Relaxed structures from a DFT study of these cases:
- an O vacancy with added F near the interface of amorphous HfO2 on amorphous SiO2 (model 2)
- an O vacancy near the interface of amorphous HfO2 on amorphous SiO2 (model 2)

They can include metastable forms and reference structures, such as a clean host or a free molecule. Learned potentials proposed many of the starting structures, and made any amorphous part.

A periodic cell (FHf40O150Si35, net moment 1 μB), relaxed in r2SCAN:
226
Lattice="11 0 0 0 11 0 0 0 24.807" pbc="T T T"
Hf 7.75 1.769 0.314
O 4.983 9.356 0.398
O 2.45 9.88 0.44
O 7.277 8.019 0.468
Hf 1.412 0.717 0.618
O 0.737 7.67 0.734
O 8.725 3.342 1.056
Hf 6.65 4.507 1.069
O 5.325 6.165 1.106
Hf 8.636 9.26 1.294
O 4.537 3.846 1.391
O 0.318 2.2 1.538
Hf 4.52 1.869 1.577
Hf 10.538 4.185 1.555
Hf 3.37 5.546 1.594
O 8.239 0.216 1.698
Hf 5.414 8.018 1.808
O 3.382 7.762 1.935
O 6.516 2.296 1.954
O 1.574 4.525 2.148
Hf 1.571 8.708 2.159
O 0.668 10.66 2.2
O 9.905 8.555 2.549
O 2.748 1.278 2.564
O 7.388 5.33 2.631
O 6.841 9.197 2.818
O 5.094 0.322 2.854
O 10.261 5.572 3.004
Hf 7.043 0.339 3.336
Hf 0.67 1.403 3.472
O 3.288 5.703 3.628
O 1.187 7.29 3.643
O 5.421 7.21 3.897
Hf 1.304 5.202 4.017
O 10.968 3.247 4.081
Hf 10.141 7.331 4.067
O 2.306 9.668 4.172
Hf 3.619 0.241 4.278
Hf 7.238 5.494 4.536
O 7.38 1.701 4.671
O 10.217 0.836 4.781
O 8.267 7.292 4.838
O 7.92 10.121 4.889
O 1.954 1.316 5.025
O 5.546 4.433 4.952
Hf 6.49 8.579 4.966
O 4.378 1.931 5.106
O 5.005 10.033 5.212
O 8.16 3.959 5.261
O 10.73 8.914 5.327
Hf 4.268 5.984 5.396
O 0.006 5.933 5.533
O 2.546 4.574 5.606
Hf 9.635 2.701 5.716
Hf 6.16 2.677 5.936
Hf 1.685 8.982 5.959
O 6.311 6.619 6.129
Hf 9.463 10.433 6.115
O 3.082 7.515 6.208
Hf 2.806 2.731 6.268
F 0.591 2.996 6.553
O 2.83 10.406 6.939
O 6.321 8.884 6.99
O 5.985 0.932 7.066
O 8.915 1.178 7.077
O 4.507 3.226 7.226
O 9.625 4.11 7.279
Hf 0.055 5.562 7.451
O 0.319 10.146 7.509
Hf 4.91 10.224 7.452
O 4.404 5.74 7.645
O 8.858 9.064 7.555
Hf 7.495 7.371 7.732
O 7.071 3.273 7.787
O 1.016 7.546 7.762
O 2.278 2.028 8.088
O 9.469 6.683 8.107
O 1.848 4.983 8.262
Hf 2.991 6.886 8.33
Hf 1.679 0.148 8.71
Hf 7.259 1.255 8.709
Hf 10.446 8.559 8.712
Hf 5.323 4.172 8.776
O 7.042 5.572 8.815
O 3.949 8.663 8.79
Hf 8.669 4.264 9.027
O 6.136 10.532 9.037
O 3.681 0.555 9.294
O 10.704 4.584 9.511
O 7.104 8.077 9.505
Hf 1.536 3.392 9.555
O 0.465 1.553 9.695
O 8.791 2.394 9.675
O 5.88 2.37 9.787
O 3.556 3.515 10.04
O 1.714 9.62 10.086
O 10.226 10.008 10.186
O 8.004 0.156 10.417
O 5.154 5.436 10.421
O 2.905 6.827 10.407
O 10.764 7.432 10.429
Hf 9.831 0.971 10.835
Hf 3.514 8.767 10.833
Hf 6.583 9.641 10.759
O 8.651 5.439 10.86
Hf 6.821 6.501 10.931
Hf 4.453 1.627 11.042
O 4.583 10.515 11.127
O 1.519 4.558 11.247
O 5.324 8.074 11.338
Hf 10.64 5.467 11.401
Hf 3.49 5.093 11.581
Hf 0.26 8.989 11.725
O 2.572 1.789 11.809
O 7.931 8.091 11.798
O 10.027 3.364 11.92
O 0.35 0.395 12.221
O 5.937 1.293 12.34
O 4.768 3.789 12.595
O 2.167 9.014 12.625
O 8.659 1.36 12.727
O 6.35 5.888 12.783
O 0.393 7.046 12.751
Si 1.575 1.21 12.939
O 7.479 3.578 12.928
O 7.248 10.137 12.904
Si 8.948 2.982 13.042
Si 8.309 8.855 13.149
O 9.819 9.353 13.053
Si 7.163 0.755 13.155
Si 6.109 4.398 13.31
O 2.808 5.968 13.275
O 0.368 4.907 13.756
Si 1.339 6.246 13.839
O 2.398 0.225 13.939
O 1.068 2.38 13.935
Si 2.331 9.64 14.146
O 9.613 3.154 14.511
O 7.927 8.102 14.504
Si 0.193 3.529 14.614
O 7.028 1.035 14.722
O 3.71 9.034 14.687
O 6.065 4.334 14.934
O 1.098 9.309 15.166
O 1.351 6.801 15.366
O 8.29 5.71 15.596
Si 8.477 7.323 15.81
O 5.933 9.89 15.79
Si 6.117 0.475 15.925
O 4.637 1.151 15.985
O 10.006 7.767 15.981
Si 4.612 8.979 16.01
O 0.661 3.883 16.109
Si 7.104 4.702 16.116
Si 0.586 8.052 16.086
O 5.1 7.477 16.273
O 7.673 3.356 16.806
O 2.655 2.515 17.018
O 7.589 7.72 17.112
O 6.892 0.876 17.281
Si 4.081 1.865 17.346
O 6.309 5.444 17.313
O 3.759 9.497 17.274
Si 6.141 7.029 17.434
Si 1.356 3.355 17.464
O 0.879 8.268 17.666
Si 6.832 2.413 17.816
O 5.262 2.868 17.832
O 0.207 2.519 18.264
O 3.889 0.793 18.54
O 1.877 4.512 18.489
Si 3.579 10.228 18.707
O 5.549 7.412 18.855
Si 0.806 9.053 19.104
O 2.075 10.027 19.192
O 10.535 10.053 19.237
O 7.469 2.405 19.272
O 9.626 4.279 19.537
Si 10.608 2.979 19.707
O 4.562 9.623 19.823
Si 2.048 4.4 20.114
O 8.142 10.907 20.104
Si 5.202 8.202 20.207
Si 8.154 1.487 20.401
O 9.745 1.842 20.438
O 0.796 8.077 20.395
O 9.019 8.436 20.419
Si 9.44 9.98 20.429
O 3.513 3.861 20.524
O 7.838 6.165 20.475
O 0.895 3.364 20.622
Si 9.061 5.144 20.793
O 1.835 5.811 20.824
O 6.543 8.473 21.036
O 4.249 7.28 21.118
Si 7.896 7.625 21.205
O 10.272 6.057 21.283
Si 0.687 6.797 21.382
O 5.963 4.104 21.596
O 7.353 1.863 21.748
Si 4.385 3.937 21.885
O 9.99 10.337 21.901
O 8.562 4.158 21.975
Si 7.199 3.373 22.347
O 4.23 2.453 22.583
O 3.946 5.263 22.732
Si 4.304 6.872 22.692
O 8.236 7.516 22.788
O 0.868 7.088 22.951
O 3.892 10.72 23.174
O 5.788 7.003 23.286
O 3.461 8.061 23.445
Si 9.983 10.802 23.447
Si 4.252 1.234 23.634
O 0.427 0.431 23.795
O 8.87 0.929 23.77
O 6.896 3.229 23.93
Si 7.245 7.01 23.969
Si 3.698 9.458 24.251
O 7.637 5.591 24.546
Si 0.935 6.472 24.469
O 9.639 9.591 24.478
O 5.539 1.181 24.654
O 2.405 5.853 24.736
O 3.13 1.659 24.775
O 10.856 5.285 24.777

A periodic cell (FHf40O150Si35, net moment 1 μB), relaxed in r2SCAN:
226
Lattice="11 0 0 0 11 0 0 0 24.807" pbc="T T T"
Hf 7.744 1.779 0.296
O 4.975 9.367 0.41
O 2.437 9.872 0.42
O 7.264 8.035 0.478
Hf 1.445 0.722 0.639
O 0.753 7.654 0.742
O 8.739 3.344 1.032
Hf 6.664 4.512 1.093
O 5.34 6.176 1.158
Hf 8.628 9.279 1.283
O 4.553 3.849 1.413
Hf 10.553 4.194 1.488
Hf 4.54 1.865 1.598
O 0.314 2.21 1.571
Hf 3.389 5.542 1.631
O 8.254 0.237 1.702
Hf 5.417 8.048 1.832
O 6.544 2.298 1.974
O 3.379 7.784 1.982
O 1.573 4.504 2.16
Hf 1.555 8.71 2.16
O 0.663 10.648 2.195
O 2.768 1.202 2.499
O 9.907 8.541 2.504
O 7.431 5.289 2.662
O 5.142 0.301 2.849
O 6.859 9.228 2.817
O 10.292 5.546 2.961
Hf 7.084 0.38 3.339
Hf 0.629 1.386 3.476
O 3.253 5.688 3.66
O 1.173 7.35 3.703
O 5.43 7.203 3.9
Hf 1.268 5.192 4.025
Hf 10.079 7.309 4.024
O 10.902 3.212 4.246
Hf 3.652 0.308 4.281
O 2.242 9.787 4.304
Hf 7.175 5.568 4.545
O 7.599 1.807 4.649
O 10.206 0.751 4.761
O 4.544 2.08 4.821
O 8.229 7.324 4.827
O 1.974 1.513 4.887
O 7.86 10.171 4.914
O 5.519 4.477 4.969
Hf 6.435 8.638 5.005
O 4.931 9.976 5.185
O 10.623 8.845 5.312
O 8.078 4.091 5.415
Hf 4.245 5.992 5.407
O 10.946 5.966 5.485
Hf 9.428 2.609 5.606
O 2.395 4.51 5.627
Hf 6.19 2.71 5.893
Hf 1.576 8.812 5.907
O 6.23 6.696 6.145
Hf 9.454 10.395 6.131
Hf 2.918 2.708 6.23
O 2.936 7.339 6.165
F 3.504 0.605 6.473
O 6.093 0.938 6.995
O 6.295 8.964 7.035
O 8.914 1.112 7.09
O 4.574 3.177 7.205
O 9.982 3.801 7.199
Hf 0.043 5.547 7.387
O 2.764 9.636 7.436
O 0.297 10.14 7.439
O 8.848 8.979 7.545
Hf 4.849 10.323 7.511
O 4.361 5.722 7.665
Hf 7.427 7.381 7.737
O 1.789 2.164 7.775
O 7.153 3.285 7.763
O 0.915 7.501 7.761
O 9.36 6.494 8.031
O 1.829 5.041 8.23
Hf 2.921 6.863 8.322
Hf 7.301 1.264 8.685
Hf 10.417 8.546 8.711
Hf 1.654 0.118 8.753
Hf 5.336 4.166 8.796
O 6.997 5.562 8.795
Hf 8.701 4.284 8.912
O 4.064 8.595 8.865
O 3.564 0.55 9.08
O 6.031 10.655 9.127
Hf 1.498 3.393 9.461
O 10.703 4.599 9.47
O 7.08 8.088 9.509
O 5.864 2.368 9.698
O 8.823 2.424 9.661
O 0.529 1.55 9.804
O 3.504 3.473 9.947
O 1.761 9.546 10.133
O 10.321 10.048 10.116
O 8.059 0.103 10.35
O 2.906 6.75 10.382
O 10.687 7.439 10.406
O 5.174 5.334 10.49
Hf 9.834 0.991 10.839
Hf 4.406 1.369 10.766
O 8.639 5.375 10.768
Hf 6.534 9.632 10.787
Hf 6.827 6.464 10.925
Hf 3.476 8.672 10.996
O 1.469 4.49 11.235
O 4.562 10.34 11.236
O 5.32 7.963 11.31
Hf 10.614 5.413 11.383
Hf 3.459 4.992 11.586
Hf 0.246 8.987 11.709
O 2.697 1.677 11.794
O 7.918 8.087 11.79
O 9.977 3.381 11.943
O 5.959 1.25 12.094
O 0.378 0.391 12.228
O 8.637 1.349 12.703
O 0.33 7.043 12.712
O 2.125 8.972 12.698
O 4.737 3.942 12.763
O 6.525 5.903 12.808
Si 1.636 1.192 12.91
O 7.221 10.14 12.878
O 9.796 9.396 13.008
Si 7.102 0.777 13.05
Si 8.927 2.96 13.08
O 7.442 3.526 13.054
Si 8.296 8.868 13.13
O 2.756 6.011 13.205
Si 6.13 4.468 13.395
O 0.343 4.918 13.744
O 1.152 2.427 13.843
Si 1.298 6.269 13.802
O 2.405 0.218 13.966
Si 2.315 9.644 14.2
O 9.669 3.082 14.519
O 7.948 8.134 14.505
O 6.872 1.089 14.601
Si 0.238 3.514 14.573
O 3.681 9.004 14.737
O 6.079 4.467 15.019
O 1.089 9.355 15.232
O 1.322 6.834 15.328
O 8.341 5.762 15.651
O 5.926 9.896 15.743
Si 8.491 7.381 15.827
Si 6.075 0.488 15.859
O 4.584 1.121 15.997
O 10.009 7.837 16.018
Si 4.625 8.975 16.032
O 0.718 3.871 16.065
Si 0.592 8.07 16.109
Si 7.152 4.765 16.181
O 5.126 7.478 16.307
O 7.712 3.39 16.813
O 2.645 2.485 17.065
O 7.602 7.796 17.122
O 6.915 0.9 17.175
O 3.817 9.504 17.322
Si 4.084 1.858 17.362
O 6.396 5.493 17.414
Si 1.356 3.363 17.451
Si 6.179 7.076 17.476
O 0.913 8.245 17.69
Si 6.848 2.413 17.768
O 5.279 2.873 17.784
O 0.172 2.565 18.238
O 1.881 4.526 18.47
O 3.938 0.806 18.58
Si 3.602 10.246 18.743
O 5.588 7.489 18.886
Si 0.825 9.062 19.108
O 7.452 2.368 19.238
O 10.542 10.049 19.234
O 2.08 10.057 19.181
O 9.607 4.312 19.545
Si 10.592 3.012 19.69
O 4.543 9.646 19.898
Si 2.051 4.409 20.093
O 8.156 10.909 20.121
Si 5.218 8.235 20.252
Si 8.152 1.495 20.389
O 9.738 1.867 20.421
O 0.82 8.102 20.412
Si 9.462 9.995 20.441
O 3.509 3.858 20.516
O 7.841 6.2 20.503
O 9.034 8.455 20.462
O 0.887 3.384 20.599
Si 9.064 5.176 20.81
O 1.846 5.822 20.8
O 4.279 7.268 21.13
O 6.55 8.509 21.096
Si 7.903 7.653 21.243
O 10.289 6.075 21.299
Si 0.709 6.809 21.378
O 5.962 4.122 21.588
O 7.357 1.89 21.735
Si 4.384 3.937 21.875
O 10.034 10.373 21.901
O 8.562 4.188 21.99
Si 7.198 3.395 22.342
O 4.248 2.452 22.575
O 3.932 5.255 22.729
Si 4.316 6.857 22.702
O 8.245 7.523 22.823
O 0.924 7.096 22.946
O 3.907 10.729 23.181
O 5.797 6.955 23.311
O 3.485 8.061 23.447
Si 10 10.826 23.45
Si 4.268 1.245 23.638
O 0.43 0.471 23.823
O 8.866 0.938 23.76
O 6.893 3.252 23.926
Si 7.252 7.007 23.995
Si 3.702 9.463 24.249
Si 0.981 6.476 24.458
O 9.643 9.609 24.472
O 7.671 5.606 24.596
O 5.557 1.192 24.661
O 10.9 5.279 24.717
O 3.151 1.677 24.776
O 2.445 5.863 24.764

A periodic cell (FHf40O150Si35, net moment 1 μB), relaxed in r2SCAN:
226
Lattice="11 0 0 0 11 0 0 0 24.807" pbc="T T T"
O 10.869 5.245 0.106
Hf 7.769 1.776 0.271
O 5.008 9.386 0.383
O 2.465 9.879 0.395
O 7.272 8.032 0.47
Hf 1.457 0.732 0.554
O 0.755 7.655 0.767
O 8.724 3.347 1.021
Hf 6.704 4.505 1.085
O 5.36 6.157 1.162
Hf 8.626 9.299 1.269
O 0.394 2.202 1.444
O 4.572 3.82 1.412
Hf 4.551 1.84 1.552
Hf 3.412 5.51 1.601
O 8.295 0.263 1.699
Hf 10.517 4.1 1.694
Hf 5.437 8.05 1.805
O 3.415 7.823 1.912
O 6.559 2.272 1.955
Hf 1.611 8.755 2.116
O 0.616 10.663 2.112
O 1.623 4.472 2.304
O 2.787 1.189 2.475
O 9.846 8.553 2.526
O 7.477 5.29 2.661
O 6.826 9.297 2.801
O 5.139 0.41 2.949
O 10.37 5.603 3.087
Hf 7.1 0.426 3.328
Hf 0.54 1.329 3.391
O 3.328 5.889 3.587
O 10.329 2.957 3.686
O 1.201 7.441 3.692
O 5.512 7.238 3.884
Hf 1.377 5.427 4.033
Hf 10.089 7.381 4.076
O 2.237 9.777 4.139
Hf 3.578 0.311 4.284
Hf 7.18 5.587 4.535
O 7.488 1.804 4.72
O 10.272 0.75 4.886
O 1.904 1.495 4.856
O 5.498 4.479 4.944
O 8.237 7.343 4.885
O 7.893 10.189 4.903
Hf 6.452 8.695 5.008
O 4.332 1.995 5.167
O 4.925 10.045 5.235
O 10.684 8.928 5.314
O 8.045 4.09 5.395
Hf 4.282 6.08 5.372
O 0.013 6.071 5.532
Hf 9.445 2.653 5.573
O 2.634 4.742 5.566
Hf 6.141 2.755 5.949
F 0.563 3.431 5.856
Hf 1.643 8.987 5.902
Hf 2.675 2.852 6.165
O 6.227 6.704 6.171
O 3.074 7.547 6.209
Hf 9.447 10.414 6.184
O 2.761 10.452 6.827
O 6.325 8.985 7.029
O 5.901 1.011 7.074
O 8.818 1.132 7.101
O 4.407 3.326 7.255
O 9.718 3.907 7.279
Hf 0.003 5.49 7.383
O 0.3 10.109 7.5
Hf 4.808 10.287 7.507
O 4.382 5.633 7.621
O 8.872 8.999 7.584
O 1.897 2.143 7.84
O 7.042 3.292 7.789
Hf 7.468 7.4 7.752
O 0.994 7.509 7.77
O 9.413 6.572 8.08
O 1.813 4.96 8.178
Hf 2.904 6.853 8.317
Hf 1.69 0.182 8.653
Hf 7.268 1.243 8.703
Hf 10.465 8.531 8.742
O 6.996 5.572 8.834
O 3.904 8.606 8.752
Hf 5.331 4.143 8.888
Hf 8.665 4.277 8.994
O 3.619 0.493 9.07
O 6.057 10.589 9.097
Hf 1.487 3.39 9.521
O 10.696 4.588 9.503
O 7.106 8.088 9.52
O 5.838 2.343 9.742
O 8.765 2.41 9.685
O 0.489 1.54 9.754
O 3.501 3.481 9.998
O 1.685 9.572 10.047
O 10.216 9.997 10.19
O 8.009 0.128 10.375
O 2.891 6.736 10.358
O 10.745 7.414 10.44
O 5.169 5.344 10.521
Hf 9.819 0.962 10.84
Hf 4.383 1.351 10.806
O 8.646 5.417 10.831
Hf 3.474 8.698 10.827
Hf 6.536 9.62 10.797
Hf 6.819 6.49 10.954
O 4.573 10.342 11.229
O 1.473 4.498 11.265
O 5.298 7.97 11.277
Hf 10.616 5.438 11.416
Hf 3.452 5.015 11.627
Hf 0.236 8.991 11.734
O 2.643 1.673 11.773
O 7.905 8.103 11.815
O 9.978 3.374 11.94
O 0.351 0.385 12.227
O 5.908 1.272 12.157
O 2.144 8.988 12.634
O 8.615 1.354 12.697
O 4.726 3.952 12.789
O 6.498 5.922 12.834
O 0.311 7.054 12.773
Si 1.608 1.18 12.914
O 7.208 10.151 12.896
O 7.435 3.545 13.03
O 9.791 9.393 13.047
Si 7.083 0.786 13.07
Si 8.916 2.963 13.067
O 2.737 6.011 13.241
Si 8.287 8.882 13.159
Si 6.127 4.476 13.408
O 0.329 4.905 13.752
Si 1.28 6.259 13.841
O 1.13 2.409 13.856
O 2.394 0.204 13.951
Si 2.333 9.62 14.153
O 9.644 3.079 14.515
O 7.931 8.14 14.527
O 6.888 1.099 14.626
Si 0.214 3.501 14.582
O 3.701 9.001 14.709
O 6.097 4.452 15.03
O 1.115 9.308 15.198
O 1.305 6.79 15.378
O 8.35 5.768 15.669
Si 8.492 7.39 15.845
O 5.922 9.907 15.756
Si 6.076 0.498 15.875
O 4.587 1.138 16.002
O 10.007 7.859 16.03
Si 4.622 8.979 16.021
O 0.689 3.854 16.076
Si 0.596 8.061 16.119
Si 7.163 4.766 16.193
O 5.127 7.483 16.301
O 7.717 3.393 16.837
O 2.649 2.512 17.068
O 7.598 7.798 17.14
O 6.909 0.904 17.197
O 3.797 9.504 17.306
Si 4.08 1.867 17.368
O 6.391 5.495 17.415
Si 1.345 3.363 17.461
Si 6.171 7.076 17.475
O 0.917 8.238 17.702
Si 6.845 2.418 17.787
O 5.276 2.875 17.806
O 0.179 2.542 18.253
O 1.85 4.534 18.484
O 3.913 0.803 18.574
Si 3.591 10.239 18.733
O 5.564 7.475 18.882
Si 0.824 9.041 19.13
O 2.08 10.034 19.201
O 10.54 10.031 19.229
O 7.449 2.373 19.257
O 9.6 4.29 19.537
Si 10.588 2.994 19.699
O 4.546 9.645 19.882
Si 2.033 4.411 20.107
O 8.142 10.902 20.1
Si 5.205 8.229 20.245
Si 8.147 1.483 20.394
O 9.735 1.849 20.431
O 0.81 8.094 20.45
O 9.004 8.432 20.41
Si 9.439 9.971 20.414
O 3.499 3.865 20.512
O 7.818 6.177 20.494
O 0.877 3.378 20.613
Si 9.049 5.159 20.794
O 1.832 5.815 20.835
O 4.266 7.266 21.13
O 6.538 8.496 21.09
Si 7.889 7.636 21.221
O 10.264 6.071 21.273
Si 0.685 6.792 21.414
O 5.964 4.117 21.571
O 7.351 1.872 21.744
Si 4.387 3.93 21.861
O 9.995 10.326 21.882
O 8.559 4.171 21.979
Si 7.193 3.386 22.334
O 4.27 2.432 22.537
O 3.943 5.241 22.736
Si 4.317 6.846 22.698
O 8.243 7.522 22.802
O 0.854 7.018 23
O 3.931 10.706 23.143
O 5.797 6.96 23.307
Si 10.009 10.798 23.422
O 3.481 8.038 23.456
Si 4.3 1.221 23.595
O 0.461 0.419 23.742
O 8.901 0.933 23.748
O 6.887 3.251 23.919
Si 7.258 7.009 23.981
Si 3.727 9.452 24.229
Si 0.92 6.421 24.53
O 9.654 9.596 24.46
O 5.584 1.167 24.627
O 7.674 5.606 24.577
O 3.18 1.663 24.726
O 2.405 5.815 24.785

A periodic cell (FHf40O150Si35, net moment 1 μB), relaxed in HSE06:
226
Lattice="11 0 0 0 11 0 0 0 24.807" pbc="T T T"
O 2.418 5.785 0.017
O 10.9 5.228 0.129
Hf 7.766 1.745 0.245
O 5.023 9.364 0.4
O 2.494 9.828 0.379
Hf 1.496 0.651 0.52
O 7.281 8 0.492
O 0.754 7.673 0.677
O 8.75 3.306 0.981
Hf 6.698 4.496 1.074
O 5.351 6.135 1.169
Hf 8.606 9.287 1.323
O 0.451 2.148 1.379
O 4.564 3.801 1.445
Hf 4.567 1.826 1.565
Hf 10.559 3.954 1.612
O 8.307 0.277 1.718
Hf 3.418 5.509 1.652
Hf 5.455 8.026 1.825
O 6.58 2.286 1.941
O 3.424 7.78 1.913
Hf 1.609 8.701 2.076
O 0.647 10.629 2.101
O 1.627 4.437 2.361
O 2.809 1.116 2.458
O 9.882 8.528 2.525
O 7.476 5.316 2.608
O 6.847 9.328 2.792
O 5.186 0.448 2.997
O 10.355 5.549 3.08
Hf 7.143 0.524 3.357
Hf 0.556 1.3 3.367
O 1.121 7.254 3.467
O 10.358 2.954 3.564
O 3.356 5.848 3.657
O 5.505 7.285 3.886
Hf 1.448 5.327 4.12
Hf 10.143 7.489 4.172
O 2.235 9.668 4.162
Hf 3.555 0.241 4.268
Hf 7.238 5.632 4.495
O 7.517 1.997 4.735
O 10.24 0.801 4.84
O 1.892 1.444 4.844
O 8.242 7.44 4.758
O 7.868 10.289 4.917
O 5.638 4.483 5.032
Hf 6.461 8.728 5
O 4.295 1.935 5.123
O 8.563 4.444 5.151
O 4.893 10.02 5.249
O 10.739 9.008 5.303
Hf 9.436 2.73 5.524
Hf 4.347 6.074 5.468
O 0.091 6.159 5.524
O 2.743 4.703 5.629
F 0.609 3.56 5.655
Hf 5.983 2.65 6.021
Hf 1.675 9.035 6.018
O 6.316 6.739 6.131
Hf 2.708 2.806 6.195
O 3.069 7.56 6.203
Hf 9.443 10.498 6.203
O 2.768 10.513 6.849
O 6.315 8.986 7.036
O 5.977 0.907 7.058
O 8.841 1.168 7.104
O 4.388 3.193 7.27
O 9.792 3.89 7.291
Hf 10.99 5.534 7.386
O 8.881 9.019 7.54
O 0.295 10.161 7.517
Hf 4.808 10.268 7.542
O 7.051 3.311 7.702
O 4.399 5.774 7.656
O 1.782 2.175 7.822
Hf 7.459 7.421 7.766
O 0.989 7.586 7.754
O 9.407 6.603 8.057
O 1.781 5.024 8.181
Hf 2.931 6.884 8.329
Hf 1.666 0.233 8.703
Hf 7.255 1.261 8.718
Hf 10.452 8.569 8.743
Hf 5.274 4.19 8.801
O 6.995 5.581 8.807
O 3.877 8.672 8.768
Hf 8.657 4.285 8.976
O 3.587 0.549 9.082
O 6.027 10.623 9.14
Hf 1.46 3.441 9.506
O 10.672 4.635 9.496
O 7.122 8.113 9.534
O 5.834 2.39 9.698
O 8.755 2.43 9.681
O 0.492 1.586 9.802
O 3.468 3.514 9.979
O 1.676 9.606 10.08
O 10.223 10.036 10.184
O 8.012 0.147 10.368
O 2.898 6.775 10.372
O 10.725 7.452 10.431
O 5.156 5.349 10.49
Hf 9.809 0.985 10.85
Hf 4.395 1.383 10.794
O 8.626 5.434 10.801
Hf 3.465 8.737 10.841
Hf 6.527 9.638 10.822
Hf 6.795 6.498 10.94
O 1.451 4.541 11.247
O 4.564 10.37 11.249
O 5.294 7.995 11.265
Hf 10.592 5.467 11.408
Hf 3.446 5.036 11.605
Hf 0.237 9.016 11.73
O 2.67 1.665 11.796
O 7.879 8.107 11.836
O 9.948 3.425 11.95
O 5.947 1.282 12.114
O 0.352 0.398 12.229
O 8.623 1.379 12.708
O 2.13 9.007 12.656
O 4.715 3.959 12.769
O 6.482 5.918 12.813
O 0.311 7.063 12.756
Si 1.612 1.188 12.915
O 7.222 10.171 12.899
O 9.784 9.401 13.037
Si 7.092 0.805 13.062
Si 8.908 2.99 13.084
O 7.422 3.548 13.065
O 2.733 6.018 13.233
Si 8.285 8.891 13.164
Si 6.106 4.485 13.401
O 1.125 2.428 13.833
O 0.328 4.921 13.755
Si 1.279 6.27 13.827
O 2.364 0.217 13.979
Si 2.306 9.635 14.175
O 9.652 3.095 14.521
O 7.945 8.159 14.539
O 6.857 1.103 14.611
Si 0.221 3.514 14.572
O 3.671 9.016 14.733
O 6.062 4.481 15.022
O 1.088 9.317 15.214
O 1.298 6.807 15.361
O 8.319 5.776 15.668
O 5.91 9.903 15.749
Si 6.066 0.491 15.864
Si 8.481 7.392 15.854
O 4.579 1.119 16.011
Si 4.608 8.985 16.03
O 0.71 3.85 16.064
O 9.998 7.839 16.059
Si 0.585 8.059 16.124
Si 7.13 4.777 16.184
O 5.109 7.489 16.306
O 7.684 3.401 16.818
O 2.642 2.472 17.063
O 7.58 7.798 17.141
O 6.911 0.903 17.174
O 3.806 9.505 17.326
Si 4.074 1.843 17.376
Si 1.351 3.341 17.444
O 6.365 5.498 17.411
Si 6.154 7.079 17.473
O 0.92 8.228 17.703
Si 6.837 2.412 17.77
O 5.266 2.853 17.809
O 0.171 2.538 18.23
O 1.875 4.496 18.47
O 3.907 0.792 18.591
Si 3.592 10.229 18.753
O 5.56 7.475 18.883
Si 0.829 9.02 19.133
O 7.456 2.356 19.232
O 2.084 10.01 19.217
O 10.548 10.009 19.24
O 9.606 4.28 19.531
Si 10.589 2.981 19.678
O 4.546 9.634 19.9
Si 2.044 4.373 20.089
O 8.15 10.886 20.082
Si 5.208 8.218 20.25
Si 8.153 1.467 20.367
O 9.738 1.834 20.403
O 0.813 8.065 20.444
O 8.998 8.416 20.407
Si 9.437 9.952 20.412
O 3.498 3.824 20.522
O 7.825 6.162 20.505
O 0.881 3.349 20.591
Si 9.054 5.143 20.789
O 1.838 5.785 20.791
O 4.279 7.245 21.13
O 6.541 8.478 21.093
Si 7.893 7.621 21.227
O 10.27 6.051 21.269
Si 0.7 6.753 21.39
O 5.966 4.089 21.563
O 7.359 1.854 21.717
Si 4.394 3.904 21.862
O 9.971 10.299 21.888
O 8.563 4.148 21.964
Si 7.2 3.362 22.316
O 4.285 2.409 22.548
O 3.956 5.22 22.731
Si 4.337 6.822 22.693
O 8.244 7.516 22.806
O 0.899 6.94 22.972
O 3.967 10.68 23.15
O 5.81 6.943 23.31
Si 9.99 10.768 23.426
O 3.506 8.012 23.452
Si 4.325 1.197 23.599
O 0.462 0.343 23.737
O 8.921 0.94 23.73
O 6.898 3.224 23.899
Si 7.268 6.996 23.987
Si 3.764 9.418 24.225
Si 0.95 6.396 24.515
O 9.585 9.605 24.482
O 5.601 1.149 24.637
O 7.67 5.582 24.558
O 3.205 1.627 24.73
